the aqueous cleavage of the Si-N bond of Si(NH2)3-N(CH3)2 (a cluster model of SiCN) by HF with H3O⁺, 3 further explicit waters, etchant at 1 mol/L, its parts already together, associative path by ωB97M-V/SMD//B3LYP-D4 (remark: this method missed its lab check; probably overstates the barrier, as another protonated group would leave first; ωB97M-V's Si-N barriers are far below those from measured etch rates) → gas-phase electronic component of the free-energy barrier at 25 °C 20.2 kJ/mol, continuum solvation contribution to the Gibbs energy of activation at 25 °C 49.3 kJ/mol, zero-point energy contribution to the Gibbs free energy of activation at 25 °C -17.4 kJ/mol, thermal enthalpy contribution to the Gibbs free energy of activation at 25 °C 4.6 kJ/mol, activation entropy term −TΔS‡ at 25 °C -11.6 kJ/mol
Ti3AuH3 [Pm-3n], r2SCAN structure by LAK → ⟨vF⟩ 3.89 ×10⁵ m/s
reaction of MoO2Cl2 with HI to form MoO2ClI and HCl in the gas phase by transition-state theory with Eckart tunneling on ωB97M-V//ωB97X-D3(BJ) (remark: this method missed its lab check on rates) → log10(k∞/k_coll) at 100 °C -13.1, log10(k∞/k_coll) at 200 °C -11.2, log10(k∞/k_coll) at 300 °C -9.9, log10(k∞/k_coll) at 400 °C -9.0
gas-phase dissociation Ru(acac)(CO) → Ru(acac) + CO, acac: acetylacetonato by B2GP-PLYP-D3(BJ)//ωB97X-D3(BJ) (remark: not checked against measurements; a ground state's spin is unsure) → ΔE_diss(0 K) 2.69 eV
wurtzite AlN [P63mc], Si on Al's site next to interstitial N, in its lowest form at each charge by r²SCAN (remark: the pair may not be bound; not checked against measurements) → lowest principal value of the defect elastic dipole, q = +2, Fermi energy at the valence-band maximum (expansion positive) 2.3 eV, intermediate principal double-force moment of the defect (elastic dipole, positive = expansive), charge +2, Fermi level at the top of the valence band 11.5 eV, largest principal elastic dipole component, q = +2, Fermi level referenced to and set at the VBM (positive sign for lattice dilation) 21.9 eV
2H-molybdenum(IV) selenide, substitutional Y on the Mo site (YMo) by DD-RSH-CAM (remark: a charge may not be stable; this method missed its lab check) → lowest stable charge state q -3 e
SiH2Cl2 adsorbed at the (011) face of PtSi with Si termination (axis convention b < a < c) by detailed balance with unit sticking on r2SCAN+rVV10//rev-vdW-DF2 (remark: the same calculation in rev-vdW-DF2 missed its lab check on binding energies) → base-10 logarithm of the desorption rate constant in s⁻¹ at 200 °C 11.9, base-10 logarithm of the desorption rate constant in s⁻¹ at 300 °C 12.5, base-10 logarithm of the desorption rate constant in s⁻¹ at 400 °C 12.8
4H-carborundum, substitutional Al on the Si site complexed with an O interstitial defect (Al_Si–O_i), 4H polytype, charge -1, on the Si site with 4 C at 1.88 to 1.89 Å, atom: O with 1 C at 1.42 Å, 1 Si at 1.60 Å and 1 Al at 2.20 Å, part of the defect by HSE06 ΔSCF on r2SCAN geometries (remark: such values missed their lab check) → O 1s BE shift referenced to the oxygen-on-carbon defect with charge +2 -2.62 eV
Br substitutional at the S site of freestanding single-layer 2H-WS2 by r2SCAN+rVV10 (remark: such values missed their lab check) → (+/0) level relative to the valence band maximum 1.27 eV, (+/0) level's depth below the conduction band minimum 0.70 eV, ε(+1/0) − E_vac -4.68 eV, (0/-) level relative to the valence band maximum 2.14 eV, (0/-) level's depth below the conduction band minimum -0.16 eV, ε(0/-1) − E_vac -3.82 eV
the intermediate in the aqueous cleavage of the Si-O bond of Si(C3H7)(OH)2-OSiH3 (a cluster model of a low-k film or a silane's monolayer) by acid hydrolysis with H3O⁺, 3 further explicit waters, etchant at 1 mol/L, associative path; at this point: adduct by B3LYP-D4/C-PCM → Si–O distance to the leaving group 1.843 Å
reaction of adsorbed CoCl2 with adsorbed SiH3 to form adsorbed CoCl and SiH3Cl on Co(0001) by optB88-vdW//rev-vdW-DF2 (remark: the same calculation in rev-vdW-DF2 missed its lab check; no saddle was found on the path; a reactant or product has no intact minimum) → barrier along the proposed path, relative to the separately adsorbed reactants 2.23 eV
Si-terminated MoSi2(10-11) slab (hexagonal bulk structure) with CO2 adsorbed by detailed balance with unit sticking on r2SCAN+rVV10//rev-vdW-DF2 (remark: the same calculation in rev-vdW-DF2 missed its lab check on binding energies) → base-10 logarithm of the desorption rate constant in s⁻¹ at 200 °C 9.5, base-10 logarithm of the desorption rate constant in s⁻¹ at 300 °C 10.8, base-10 logarithm of the desorption rate constant in s⁻¹ at 400 °C 11.6
amorphous InGaZnO4 quenched at 3 K/ps, Ga atom (bonded to 4 O; 3.24 Å from the defect) at an O vacancy (charge +2; the missing O was bonded to 1 In and 2 Ga; nearest metals Ga at 2.2 Å, In at 2.5 Å, Ga at 2.7 Å, Ga at 3.2 Å and In at 3.7 Å) by LAK on r2SCAN geometries (remark: such values missed their lab check; a learned potential made the glass; includes a lasting rearrangement of the glass) → gallium-71 quadrupolar coupling C_Q 30.8 MHz
gas-phase dissociative electron attachment e⁻ + SnMe3(CH2tBu) → SnMe3⁻ + CH2tBu by B2GP-PLYP-D3(BJ)//ωB97X-D3(BJ) (remark: not checked against measurements) → thermodynamic threshold energy at 0 K 1.31 eV
Si0.5Ge0.5(100)-(2×1) with its dimer atoms each bearing one F, etch step F(g) → F (on its neighbour Si), with none of the surface's bonds parted (the first reaction of F• near the Ge-Si back bond of (*Si)2(*SiF)GeF), at a site where one Si atom starts bonded to Si at 2.35, Ge at 2.39, Ge at 2.40, Ge at 2.40 Å, 1.22 nm² cell by HSE06-D3(BJ)//r2SCAN+rVV10 (remark: not checked against measurements; its electronic state is in doubt; one random arrangement of the alloy) → reaction energy referenced to the separated reactants -3.20 eV
Si–Si oxidation in SiH2F–SiH3 (Si cluster model) by CH3COOOH(aq), multistep oxidation in 1 M etchant with 3 extra explicit solvent waters by PBE0-D3(BJ)/SMD//B3LYP-D4 (remark: this method missed its lab check; the change with temperature is unreliable) → per-bond log10 TST rate (rate in s⁻¹) for 1 M etchant at T = 80 °C 2.3
one K atom on suspended graphene with a tetravacancy of one C and its three nearest neighbours, mono-H-terminated at all 6 rim atoms, adsorption configuration, supercell of 74 atoms excluding the adatom by r2SCAN+rVV10 → work function on the side with the atom 3.24 eV
the reaction MoF3* → MoF2* + F* on Mo(110) by r2SCAN+rVV10//rev-vdW-DF2 (remark: the same calculation in rev-vdW-DF2 missed its lab check) → activation energy from the adsorbed reactant 0.34 eV
CH2CHO(ads) → CHCHO(ads) + H(ads) on the Cu(111) surface by optB88-vdW//rev-vdW-DF2 (remark: the same calculation in rev-vdW-DF2 missed its lab check) → activation energy from the adsorbed reactant 1.20 eV
gas-phase reaction CH3C(CH2)NC(CH3)NCCH2 → CH3C(CH2)NCCH3 + CH2CN by optB88-vdW//PBE0-D3(BJ) (remark: not checked against measurements) → enthalpy change for the reaction at 298 K 232.4 kJ/mol
gaseous BMe(OH2), name: aqua(methyl)boron by binary-encounter-Bethe (BEB) theory on Hartree-Fock orbitals with an ωB97M-V threshold (remark: not checked against measurements) → total electron ionization cross section at 70 eV 7.35 Å², total electron ionization cross section at 100 eV 7.20 Å², total electron ionization cross section at 200 eV 5.77 Å², total electron ionization cross section at 500 eV 3.42 Å², total electron ionization cross section at 1000 eV 2.08 Å²
Cu4 K1 S3 [P4/mmm, no. 123], relaxed using the r2SCAN functional by HSE06 + Boltzmann transport with a constant mean free path (remark: not checked against measurements) → Δρ⊥/ρ0 (orbital, averaged over three axes, Bλ = 100 T·nm) 0.55 %, Δρ⊥/ρ0 (orbital, averaged over three axes, Bλ = 1000 T·nm) 22 %, orbital Δρ∥/ρ0 averaged over three axes at Bℓ = 100 T·nm 0.12 %, orbital Δρ∥/ρ0 averaged over three axes at Bℓ = 1000 T·nm 1.6 %
hydroxylated α-cristobalite SiO2(101) (single silanols, 4.9 OH/nm²), C atom (in C3H7ClSi; bonded to 2 H and 2 C) of the adsorbed product of the step O-Si(nPr)Cl2* + H → O-Si(nPr)Cl* + HCl (earlier: Si(nPr)Cl3 binds at O-H and loses Cl as HCl), at a coverage of 0.61/nm² by HSE06 ΔSCF on r2SCAN+rVV10 geometries (remark: its lab check passed, but had no case like this; the product may have lower forms) → BE(C 1s) relative to E_vac of the surface prior to adsorption (single-line experimental calibration) 290.39 eV
bare, unpassivated (100) TiN, Hf atom (bonded to 4 F, and to N of the surface) of intact adsorbed HfF4, at a coverage of 0.86/nm² by PBEsol ΔSCF on r2SCAN+rVV10 geometries (remark: not checked against measurements; less sure for a transition metal in a compound) → EB(Hf 4f7/2) + Φ(adsorbate-free surface) − EB(Hf 4f7/2 of Hf bonded to 4 F in gas-phase HfF4) -5.69 eV
the gas-phase reaction Ti(iPr)(NMe2)3 → Ti(NMe2)3 + iPr by r2SCAN-D4//PBE0-D3(BJ) → bond strength as the dissociation enthalpy at T = 298 K 222.9 kJ/mol
gas-phase dissociation Rh(iPr-amd)(CO)⁺ → Rh(CO) + iPr-amd⁺ (rearranged), iPr-amd: N,N'-diisopropylacetamidinato by ωB97M-V//ωB97X-D3(BJ) (remark: not checked against measurements) → reaction energy for dissociation at 0 K 1.96 eV
aqueous cleavage of the Si-O bond of Si(OH)2F-OSi(OH)3 (a cluster model of SiO2) by water (helped by acetic acid), 3 additional explicit water molecules, 1 M etchant, associative pathway, not the lowest path found by PBE0-D3(BJ)/SMD//B3LYP-D4 (remark: this method missed its lab check) → largest free energy barrier at 25 °C measured from the reactants or any preceding minimum 69.8 kJ/mol
pristine (110) surface of NiAl, aniline adsorbed, lateral cell area: 0.92 nm² by transition-state theory on optB88-vdW//r2SCAN+rVV10 (remark: not checked against measurements) → Arrhenius E_des for intact molecular desorption at 250 °C 0.95 eV, log10 of the rate constant for non-dissociative desorption in s⁻¹ at 150 °C 6.1, log10 of the rate constant for non-dissociative desorption in s⁻¹ at 250 °C 8.3, log10 of the rate constant for non-dissociative desorption in s⁻¹ at 350 °C 9.8, log10 of the rate constant for non-dissociative desorption in s⁻¹ at 450 °C 10.8
the reaction AlCl3F* → AlCl2F* + Cl* on Al-terminated RuAl(100) by rev-vdW-DF2 (remark: this method puts whole depositions too far uphill) → ΔrE for separately adsorbed species 0.06 eV
elementary step Al(Me-AMD)I* → AlI* + Me-AMD* over the Al–Sc-terminated (111) surface of Al3Sc, Me-amd: N,N'-dimethylacetamidinate by optB88-vdW//rev-vdW-DF2 (remark: the same calculation in rev-vdW-DF2 missed its lab check; DFT didn't follow the whole path) → activation energy from the adsorbed reactant 0.49 eV
CH2OH* → CHOH* + H* on Co/Si-terminated CoSi2(110) by rev-vdW-DF2 → C-H separation at the saddle point for the dissociating bond 1.58 Å, magnitude of the imaginary frequency at the transition state in the rigid-slab approximation 700 cm-1, net Bader charge of the adsorbate at the transition state -0.78 e, zero-point energy correction to the forward activation energy -0.15 eV
Si(110) surface with Cl termination, reaction SiH2(g) + Cl* → SiH2Cl* (insertion in a surface bond) at a surface Si atom, 1.25 nm² slab cell by RPBE//r2SCAN+rVV10 (remark: not checked against measurements; a structure isn't fully relaxed; includes the strain of a crowded layer) → transition-state energy relative to the separated reactants 0.64 eV